Simulation summary

LiNi2FeO4 (lithium nickel iron oxide) in P2/m, no. 10
functional: DFT-HSE06
net magnetic moment: 0.00 μB/atom

Cs2MnF6 (cesium manganese fluoride) in Fm-3m, no. 225
functional: r²SCAN+U
density: 4.03 g/cm³
energy above competing phases: -63 meV/atom
experimental value: density = 4.068 g/cm³ (K2PtCl6 type, X-ray density)